* ordered CdSe0.5Te0.5 (space group P4/nmm, tetragonal), (100) slab, 6.2 Å slab: PET-OMat-S (machine-learned potential) E_surf 0.38 J m⁻²
* ZnCuNiRh (space group F-43m, cubic), (110) slab, 4.1 Å slab: r²SCAN E_surf 1.73 J m⁻²